DFT results

At the r²SCAN+rVV10 level, the etch step (*Ge)2(*GeH)Ge(NH2) + HF(g) → (*Ge)2GeF(NH2) + *GeH2 (HF breaking the Ge-Ge dimer bond) on hydrogen-passivated Ge(100)-2×1 surface with one hydrogen atom on each dimer atom (1.28 nm² cell) (remark: not checked against measurements) shows an E_ads of the reactant (negative if bound) of -0.79 eV and an energy of reaction (infinitely separated reactants to product) of -0.61 eV.

According to RPBE//r²SCAN+rVV10, the reaction O-SiH2(NMe2)* + H2O → O-SiH2(OH)* + HNMe2 (co-reactant's ligand exchange; following O-H* + SiH2(NMe2)2 → O-SiH2(NMe2)* + HNMe2; the grafted Si is bonded to one O of the surface) on α-cristobalite SiO2(101) with 4.9 single silanols per nm² (1.63 nm² cell) (remark: not checked against measurements) has an E_ads before reaction (negative = bound) of -0.37 eV, an energy of the separated products relative to the separated reactants of -0.25 eV, a net energy change from isolated reactants to isolated products at the most favorable site examined of -0.67 eV, a net energy change for adsorption plus surface reaction, starting from separated reactants and excluding product desorption of -0.29 eV and an energy of desorption of the volatile reaction product of 0.04 eV.

According to HSE06-D3(BJ)//r²SCAN+rVV10 with a ωB97M-V cluster correction, the etch step (*Si)(*SiH)2Si(NH2) + H2O(g) → (*Si)(*SiH)Si(NH2)(OH) + *SiH2 (H2O breaking the Si-Si chain bond) on H-covered Si(110) with one adatom bound to each topmost Si (1.25 nm² cell) (remark: not checked against measurements) has an E_ads of the reactant (negative if bound) of -0.27 eV and an energy of reaction (infinitely separated reactants to product) of 0.23 eV.

At the rev-vdW-DF2//r²SCAN+rVV10 level, the reaction N-ZrCl(NH2)2* + NH3 → N-Zr(NH2)3* + HCl (co-reactant's ligand exchange; following N-H* + ZrCl4 → N-ZrCl3* + HCl and then N-ZrCl3* + NH3 → N-ZrCl2(NH2)* + HCl and then N-ZrCl2(NH2)* + NH3 → N-ZrCl(NH2)2* + HCl; the grafted Zr is bonded to one N and three NH2 of the surface) on β-Si3N4(0001) with 6.0 NH2 and 6.0 NH per nm² (1.50 nm² cell) (remark: not checked against measurements) shows an E_ads before reaction (negative = bound) of -0.46 eV, an energy of the separated products relative to the separated reactants of 1.63 eV, a net energy change from isolated reactants to isolated products at the most favorable site examined of 1.56 eV, a net energy change for adsorption plus surface reaction, starting from separated reactants and excluding product desorption of -0.18 eV and an energy of desorption of the volatile reaction product of 1.81 eV.

At the r²SCAN+rVV10 level, the reaction O-Ta(NMe2)4* + H2O → O-Ta(NMe2)3(OH)* + HNMe2 (co-reactant's ligand exchange; following O-H* + Ta(NMe2)5 → O-Ta(NMe2)4* + HNMe2; the grafted Ta is bonded to one O of the surface) on hydroxylated α-Al2O3(0001) (15.3 bridging OH nm⁻²) (1.37 nm² cell) (remark: not checked against measurements) shows an E_ads before reaction (negative = bound) of -0.67 eV, an energy of the separated products relative to the separated reactants of -0.87 eV, a net energy change for adsorption plus surface reaction, starting from separated reactants and excluding product desorption of -1.35 eV and an energy of desorption of the volatile reaction product of 0.48 eV.

At the rev-vdW-DF2//r²SCAN+rVV10 level, the reaction O-H* + TiCl4 → O-TiCl3* + HCl (first ligand exchange) on hydroxylated monoclinic HfO2(001) surface bearing 7.6 bridging OH per nm² (1.06 nm² cell) (remark: not checked against measurements) shows an E_ads before reaction (negative = bound) of -1.81 eV, an energy of the separated products relative to the separated reactants of -0.99 eV, a net energy change from isolated reactants to isolated products at the most favorable site examined of -1.34 eV, a net energy change for adsorption plus surface reaction, starting from separated reactants and excluding product desorption of -1.52 eV and an energy of desorption of the volatile reaction product of 0.53 eV.